DFT results

Within DFT (PBE), TaNb2P3 (P-6m2) is found to have a DOS within ~0.2 eV of E_F of 0.211 states/eV per atom.